First-principles data

DFT-r2SCAN gives Ru2Al3 (space group I4/mmm) a mean Bader charge on ruthenium of -2.85 e and a mean Bader charge on aluminum of 1.90 e.